{"formula": "pristine Mo(110) compared to a-SiO2 with a surface OH density of 4.1 per nm²", "case": "initial uptake of MoCl5 after the inhibitor pyridine (100 Pa; a full layer wherever it stays), at 10 Pa precursor", "xc": "transition-state theory on r2SCAN+rVV10 (no better than guessing on published processes)", "remark": "this method missed its lab check on sticking probabilities; first steps on ideal surfaces, not a film's selectivity; one patch of a glass that a learned potential made; the limits are for a further step that takes 1 s or no time; the slab has a lower form; this approach missed its lab check on selectivity; uptake on Mo(110) may be too high; uptake on SiO2 may be too low", "lower limit of log_10[R_uptake(Mo(110))/R_uptake(SiO2)] at 550 °C": -2.5, "log10(uptake rate on Mo(110) / uptake rate on SiO2) at 550 °C, upper limit": 2.2}